PBE0-D3(BJ) predicts that the gas-phase reaction SeH(OEt) → Se + EtOH (remark: not checked against measurements; the products need a change of spin) has an enthalpy of activation at 298 K (one step) of 164.0 kJ/mol and a one-step entropy change on activation at 298 K and 1 bar of -4 J/(mol K).
transition-state theory on r2SCAN+rVV10 gives tricarbonyl(trimethylenemethane)ruthenium adsorbed on a full inhibitor layer of HCOOH (bound by HCOOH → CHO2* + ½ H2; 7.6 per nm²), less one molecule per cell, on clean ruthenium (0001) surface (1.57 nm² surface unit cell) (remark: not checked against measurements; the inhibitors move aside, over an unknown barrier; with estimated vibrations) an Arrhenius activation energy of molecular desorption at 250 °C of 0.86 eV, a log₁₀ of the Arrhenius prefactor for desorption of the intact molecule, in s⁻¹, at 250 °C of 18.2, a log10(k_des/s⁻¹) for molecular desorption at 150 °C of 7.9, a log10(k_des/s⁻¹) for molecular desorption at 250 °C of 9.9 and a log10(k_des/s⁻¹) for molecular desorption at 350 °C of 11.2.
transition-state theory on optB88-vdW//r2SCAN+rVV10 (no better than guessing on published processes) predicts that the initial uptake of tetrakis(dimethylamido)hafnium after the inhibitor butylphosphonic acid (100 Pa; a full layer wherever it stays) on adsorbate-free TiN(100) paired with non-crystalline HfO2 bearing 6.7 OH per square nanometre (10 Pa precursor partial pressure) (remark: r2SCAN+rVV10 missed its lab check on sticking probabilities; first steps on ideal surfaces, not a film's selectivity; one patch of a glass that a learned potential made; this approach missed its lab check on selectivity; uptake on HfO2 is rough; uptake on TiN(100) may be too low) has a lg of the uptake rate on TiN(100) relative to that on HfO2, at 150 °C of -79.7, a lg of the uptake rate on TiN(100) relative to that on HfO2, at 250 °C of -64.4 and a lg of the uptake rate on TiN(100) relative to that on HfO2, at 350 °C of -54.0.
r2SCAN-D4//ωB97X-D3(BJ) gives the gas-phase oxidative addition Ir(C2H4)(acac) + NH3 → IrH(C2H4)(acac)(NH2) (acac: acetylacetonate) (remark: the same calculation in ωB97M-V missed its lab check on transition metals' reaction enthalpies) an enthalpy change from reactants to products at 298 K of -137.5 kJ/mol.
r2SCAN+rVV10 predicts that BuOH adsorbed on bare β-Mo2N(001) (undissociated, 0.69 molecules/nm²) (remark: this method missed its lab check; the surface is metastable, as it has a lower form) has an E_slab+ads − E_slab − E_ads,free of -1.40 eV.
RPBE on r2SCAN geometries predicts that Ru on Ta's site at the stacking fault on (0001) in TaSi2 in P6222 (with a shift of 1/6[2-1-10]) (remark: not checked against measurements) has a segregation energy at the site closest to the fault plane (negative = bound) of 0.238 eV and a segregation energy at the lowest-energy site near the fault (negative = bound) of -0.202 eV.
RPBE//rev-vdW-DF2 predicts that SiH3I* ⟶ SiH2I* + H* at the Si-terminated (011) facet of IrSi (lattice constants b < a < c) (remark: not checked against measurements) has an energy of reaction with all species adsorbed separately of -1.54 eV.
harmonic transition-state theory on rev-vdW-DF2 predicts that the reaction Mo(CH2CHCH2)Cp(CO)2* → Mo(CH2CHCH2)Cp(CO)* + CO* on Mo(110) precovered with 1.1 (Cp) per nm² (1.75 nm² surface supercell) (remark: this method missed its lab check on clean surfaces' barriers; it may split as it lands; may be too fast, as any rise to the separated fragments isn't counted) has a base-10 logarithm of the forward reaction rate constant in s⁻¹ at 200 °C of 9.3, a base-10 logarithm of the forward reaction rate constant in s⁻¹ at 300 °C of 9.8 and a base-10 logarithm of the forward reaction rate constant in s⁻¹ at 400 °C of 10.3.
a mean-field microkinetic model on rev-vdW-DF2 (worse than guessing on published processes) gives thermal ALD of Ir on Ir(111) from Ir(EtCp)(chd), then O2, then CH3OH (doses: 10 Pa for 2 s then 100 Pa for 10 s then 100 Pa for 10 s, with 5 s purges, chd: 1,3-cyclohexadiene) (remark: this model missed its lab check; the model has no sink for the precursor's carbon, so any that stays limits growth; no sign that the precursor is stable; rests on which adsorbates are assumed to crowd each other; the precursor may go on decomposing, so the real window may end far lower; the film may be impure; near this end, the outcome rests on a by-product's vapour pressure, which is very unsure; near this end, etching may be this functional's error) an upper edge of the ALD window within the scanned range of 50 to 400 °C of 325 °C.
r2SCAN+rVV10 predicts that a free-standing rutile (P42/mnm) TiO2(100) slab with 8 cation layers (clean surface) (remark: not checked against measurements) has a modulus of the in-plane polar displacement u_IP (cations relative to anions, slab centre) of 0.076 Å and an out-of-plane cation–anion polar displacement magnitude δ_⊥ at the film center of 0.000 Å.
a collision-limit estimate on CCSD(T)//PBE0-D3(BJ) gives the gas-phase reaction P(vinyl)Cl2 → PCl2 + vinyl (remark: not checked against measurements) an upper limit of log10 k∞ (k∞ in s⁻¹) at 200 °C of -16.8, an upper limit of log10 k∞ (k∞ in s⁻¹) at 300 °C of -10.5 and an upper limit of log10 k∞ (k∞ in s⁻¹) at 400 °C of -6.1.
r2SCAN-D4//PBE0-D3(BJ) gives the gas-phase reaction Mo(OEt)6 → Mo(OEt)5 + OEt (remark: not checked against measurements) a BDE_298 of 245.8 kJ/mol.
transition-state theory on optB88-vdW//r2SCAN+rVV10 predicts that the reaction [C2H5O]* + Hf(NMe2)4 → NMe2* + [C2H5O]Hf(NMe2)3 (Hf(NMe2)4 = tetrakis(dimethylamido)hafnium) at a full inhibitor layer of ethanol (bound by EtOH → C2H5O* + ½ H2; 6.7 per nm²), less one molecule per cell, on bare TiN(100) (1.78 nm² cell, gas at 10 Pa) (remark: not checked against measurements; other bonds change too; with estimated vibrations) has a log10 of the net turnover frequency in s⁻¹ at 150 °C, neglecting competing reactions of -28.8, a log10 of the net turnover frequency in s⁻¹ at 250 °C, neglecting competing reactions of -24.8 and a log10 of the net turnover frequency in s⁻¹ at 350 °C, neglecting competing reactions of -22.0.
HSE06-D3(BJ)//r2SCAN+rVV10 predicts that the reaction In* + 3 HCl(g) + CO(g) → In vacancy holding 3 H + InCl3(CO)(g) at a top In atom (originally bonded to 5 O) on clean In2O3(111) slab with the bixbyite structure (surface unit cell of 1.78 nm²) (remark: not checked against measurements; the last uptake includes an O atom's return to its site) has an overall reaction energy per atom removed of -1.81 eV.
r2SCAN-D4//rev-vdW-DF2 predicts that solid C8H18Br4Si2 (SMILES CC(C)(C)[Si](Br)(Br)[Si](Br)(Br)C(C)(C)C) (molecular solid crystallizing in P-1, primitive cell containing 1 formula unit) (remark: the same calculation in rev-vdW-DF2 missed its lab check on differences between like compounds) has an electronic energy change on sublimation (no vibrational terms) of 90.2 kJ/mol, an enthalpy change on sublimation at 298 K of 86.3 kJ/mol and a change in D4 dispersion energy on sublimation (static, gas minus crystal) of 61.8 kJ/mol.
DFT (r2SCAN) gives a Zn atom (neighbours O at 1.89, 1.93, 2.01 and 2.05 Å; nearest metal In at 3.08 Å; 4.38 Å from the defect) at an O vacancy (charge +1; the missing O was bonded to 1 Ga and 3 Zn; nearest metals Ga at 1.7 Å, Zn at 2.1 Å, Zn at 2.4 Å, Zn at 2.7 Å and Zn at 3.3 Å) in non-crystalline In–Ga–Zn oxide with [In]:[Ga]:[Zn] = 1:3:6 (remark: not checked against measurements; a learned potential made the glass; the isotropic part lacks core polarization; this form is never the stable one in HSE06) an isotropic ⁶⁷Zn hyperfine coupling constant of 24.1 MHz, a zinc-67 principal hyperfine parameter A of smallest magnitude of 23.1 MHz, a principal ⁶⁷Zn HFCC (middle in magnitude) of 23.5 MHz and a principal ⁶⁷Zn HFCC (largest in magnitude) of 25.9 MHz.
HSE06 + one-dimensional multiphonon theory predicts that Ni on Ga's site in β-Ga2O3 in C2/m (on the Ga site with 6 O neighbours at a mean 2.00 Å, net spin 0 μB at charge +1 and 1 μB at charge 0) (remark: the host also self-traps holes; such values missed their lab check badly, and real capture can be far faster) has a direct nonradiative multiphonon hole capture cross section at T = 300 K, initial charge state 0 of 1.3e-15 cm², a direct nonradiative multiphonon hole capture cross section at T = 150 K, initial charge state 0 of 2e-15 cm², a direct nonradiative multiphonon hole capture cross section at T = 450 K, initial charge state 0 of 9.3e-16 cm², a hole capture coefficient C_p at 300 K by direct multiphonon capture, initial charge state 0 of 7.7e-09 cm³/s and a local Arrhenius activation energy of the cross-section for capturing a hole at charge 0, near 300 K of -0.02 eV.
DFT (r2SCAN) gives an O atom (bonded to 2 In and 1 Ga; 3.30 Å from the defect) at an O vacancy (charge 0; the missing O was bonded to 1 In, 1 Ga and 1 Zn; nearest metals In at 1.9 Å, Zn at 2.0 Å, Ga at 2.0 Å, Zn at 3.2 Å and Zn at 3.3 Å) in non-crystalline In–Ga–Zn oxide with [In]:[Ga]:[Zn] = 1:1:4 (remark: not checked against measurements; a learned potential made the glass; it may ionize in a larger cell; with the core hole its sign may differ) an initial-state O 1s core-level binding energy shift relative to the O average in the defect-free film of -0.02 eV and an initial-state ΔBE(O 1s) vs. the same atom without the defect of -0.02 eV.
DD-PBE0 gives O-site Cl in amorphous In-Zn mixed oxide ([In]:[Zn] = 1:5) (O site originally coordinated by three Zn (1.96, 1.98, 2.00 Å) and one In (2.23 Å), E_F at the CBM, referenced to ½Cl2 and ½O2) (remark: a learned potential made the glass; not checked against measurements; one site in one model; includes a lasting rearrangement of the glass) a formation energy in charge state -1 of 4.33 eV.
optB88-vdW//rev-vdW-DF2 predicts that the reaction Co(EtCp)* + O* → Co* + cyclo[C(CH2CH3)(O)CHCHCHCH]* on Co(0001) (remark: the same calculation in rev-vdW-DF2 missed its lab check; a lower path, on which other bonds change too, may exist) has an E_TS − E_IS, with the reactants adsorbed separately as the initial state of 2.12 eV.
r2SCAN-D4//ωB97X-D3(BJ) gives the gas-phase DEA reaction CrO2Br2 + e⁻ → CrOBr2 + O⁻ (remark: not checked against measurements; the double hybrid and the other functionals disagree) a thermodynamic threshold energy at 0 K of 3.24 eV.
r2SCAN+rVV10 gives GeH4 adsorbed on a β-Si3N4(0001) surface terminated with 6.0 OH nm⁻² and 6.0 NH nm⁻² (undissociated, 0.67 molecules/nm²) (remark: the surface is metastable, as it has a lower form) a distortion energy of the surface on adsorption of 0.01 eV, a deformation energy of the adsorbate of 0.01 eV, an E_int between the deformed adsorbate and surface of -0.29 eV, a dispersion component of the adsorption energy from the nonlocal correlation functional of -0.18 eV, an adsorption ΔZPE of 0.05 eV and a highest harmonic wavenumber of the adsorbate of 2180 cm⁻¹.
r2SCAN + Landauer transport predicts that the bcc W(110) / 4 atomic planes of W2N (fcc metal with ordered N in half of its octahedral holes)(001) / bcc W(110) junction (listed from the bottom up, matched at 8:3:8 surface cells, strained by up to 3%, each crystal's close-packed rows turned from the last one's by 8° then 8°) (remark: this method missed its lab check on sharp joins of pure metals; an idealized interface; a layer is distorted or partly rebuilt; a lower structure may exist) has an area-specific resistance of 2.64 fΩ m², a R̄ of 68.5 % and a ballistic Landauer conductance per unit area of 0.2595 ×10¹⁵ S/m².
r2SCAN+rVV10 gives a shorted capacitor of polar (Pca21) Hf0.5Zr0.5O2 (001) between Mo(111) electrodes (8 cation planes thick, ordered alloy, bcc Mo strained to fit the film, abrupt single-domain model, polarization counted from cubic fluorite, at the interface that the polarization points away from) (remark: not checked against measurements; the electrode is strained by up to 6.3%; an electrode reconstructed) a N_contacts/A for Zr(film)–Mo(electrode) of 8.8 per nm², a closest Zr(film)···Mo(electrode) contact of 3.47 Å and an interatomic distance averaged over Zr(film)···Mo(electrode) contacts of 3.64 Å.